Calculated properties

At the r2SCAN meta-GGA level, the Mn-Pt-Cu compound MnPtCu14 (Amm2) shows a D(EF) with spin-orbit interaction of 0.29 per eV per atom and an atomization energy per atom with SOC of 3.98 eV atom⁻¹. According to r2SCAN meta-GGA, the Sc-Pt-Zn-Ga compound ScPt2Zn2Ga2 (R-3m) has a D(EF) with spin-orbit interaction of 0.45 per eV per atom. At the r2SCAN meta-GGA level, the Sc-Ru-Ir compound Sc8RuIr2 (C2/m) shows a D(EF) with spin-orbit interaction of 1.00 per eV per atom and an atomization energy per atom with SOC of 5.24 eV atom⁻¹. At the r2SCAN meta-GGA level, the Fe-Co-Ir compound Fe5Co6Ir (Cmmm) shows a D(EF) with spin-orbit interaction of 0.56 per eV per atom and an atomization energy per atom with SOC of 4.93 eV atom⁻¹. According to r2SCAN+rVV10, thallium tin telluride (TlSn2Te3) (Immm) has a D(EF) with spin-orbit interaction of 0.48 per eV per atom. At the r2SCAN meta-GGA level, tantalum vanadium germanide (TaVGe4) (C2/m) shows a D(EF) with spin-orbit interaction of 0.32 per eV per atom. According to r2SCAN meta-GGA, silver indium antimonide (Ag14InSb) (Amm2) has a D(EF) with spin-orbit interaction of 0.25 per eV per atom. According to r2SCAN meta-GGA, the Hf-Nb-Zn compound Hf2NbZn (P4/mmm) has a D(EF) with spin-orbit interaction of 0.61 per eV per atom and an atomization energy per atom with SOC of 5.03 eV atom⁻¹. According to r2SCAN meta-GGA, the La-Au-Zn compound La2Au9Zn3 (C222) has a D(EF) with spin-orbit interaction of 0.36 per eV per atom. At the r2SCAN meta-GGA level, the Rh-Cu-Sn compound RhCu2Sn4 (R-3m) shows a D(EF) with spin-orbit interaction of 0.36 per eV per atom. At the r2SCAN+rVV10 level, TaTe2 (P63/mmc) shows a D(EF) with spin-orbit interaction of 0.57 per eV per atom. At the r2SCAN meta-GGA level, the Sc-Ir-Sn compound ScIrSn (P-62m) shows a D(EF) with spin-orbit interaction of 0.48 per eV per atom. According to r2SCAN+rVV10, cerium plutonium bromide (CePu3Br8) (C2/m) has a D(EF) with spin-orbit interaction of 0.35 per eV per atom. According to r2SCAN meta-GGA, HfPdCu2 (Pmmn) has a D(EF) with spin-orbit interaction of 0.42 per eV per atom. According to r2SCAN meta-GGA, the V-Fe-Ir compound V5FeIr4 (P4/mmm) has a D(EF) with spin-orbit interaction of 0.90 per eV per atom and an atomization energy per atom with SOC of 5.76 eV atom⁻¹. According to r2SCAN meta-GGA, hafnium manganese aluminum carbide (Hf2Mn4Al3C3) (C2/c) has a D(EF) with spin-orbit interaction of 0.39 per eV per atom and an atomization energy per atom with SOC of 5.31 eV atom⁻¹. At the r2SCAN meta-GGA level, actinium palladium silicide (AcPdSi3) (I4mm) shows a D(EF) with spin-orbit interaction of 0.23 per eV per atom. According to r2SCAN meta-GGA, GdYW2Si2C (Cm) has a D(EF) with spin-orbit interaction of 0.24 per eV per atom. At the r2SCAN meta-GGA level, half-Heusler YAuSn (F-43m) shows a D(EF) with spin-orbit interaction of 0.03 per eV per atom. According to r2SCAN meta-GGA, the Pd-Ag-Au compound Pd2Ag3Au4 (C2/m) has a D(EF) with spin-orbit interaction of 0.27 per eV per atom. According to r2SCAN+rVV10, calcium palladium antimonide (Ca3PdSb3) (C2/m) has a D(EF) with spin-orbit interaction of 0.39 per eV per atom. At the r2SCAN meta-GGA level, the Sc-Ta-Fe-Ru compound ScTaFeRu (F-43m) shows a D(EF) with spin-orbit interaction of 0.24 per eV per atom and an atomization energy per atom with SOC of 5.88 eV atom⁻¹. According to r2SCAN meta-GGA, the Y-Rh-Sn compound YRh5Sn2 (Immm) has a D(EF) with spin-orbit interaction of 0.86 per eV per atom. According to r2SCAN meta-GGA, palladium tin telluride (Pd2SnTe) (P2_1/c) has a D(EF) with spin-orbit interaction of 0.33 per eV per atom.